Simulation summary

Formula  Symmetry  System  Method  Result
CoPt₄Ni  P4/mmm  ε_[100] = +0.75%, uniaxial  EAM (force field)  lowest zone-centre optic mode frequency (negative when imaginary) 58.46 cm⁻¹
CdZn₂Se₃  Imm2  under 4 GPa  HISS  calculated minimum direct band gap 2.604 eV